compound & system & theory & remark & apparent reaction barrier measured from the isolated neutral site and gaseous HCl [eV] \\
\hline
O vacancy near the interface of HfO$_2$/SiO$_2$ on the (001) surface of Si & 0.3 Å into the Si from interface 1, the upper (001) face of Si against SiO2, total charge 0, reaction: among the atoms of Si-Si + HCl, a step that breaks Si-Si, Hf-Cl and O-H and forms Si-H, Si-Cl and Si-H & HISS & one path at one site in one model; a more direct path may be much lower; an end point may not be fully relaxed; more than one step, with one saddle converged; not checked against measurements & 1.16 \\
a regular In-O bond near the interface of amorphous SiO2 on amorphous InGaZnO4 (model 2) & 0.4 Å into the amorphous SiO2 from interface 1, total charge 0, reaction: among the atoms of In-O + HCl, a step that breaks In-O, In-O and In-O and forms In-O, In-O, In-Cl and Zn-O & RPBE & one path at one site in one model; a more direct path may be much lower; an end point may not be fully relaxed; may include a change elsewhere in the stack; not checked against measurements & 2.46 \\